DFT results

HSE06 on r²SCAN geometries predicts that a Zn atom (bonded to 4 O; 3.15 Å from the defect) at an O vacancy (charge +2; the missing O was bonded to 2 In, 1 Ga and 1 Zn; nearest metals Ga at 2.1 Å, In at 2.4 Å, Zn at 2.6 Å, In at 2.8 Å and Zn at 3.2 Å) in InGaZnO$_{4}$ in the amorphous phase (remark: such values missed their lab check; a learned potential made the glass; includes a lasting rearrangement of the glass) has a ⁶⁷Zn quadrupole coupling constant (C_Q) of 26.3 MHz.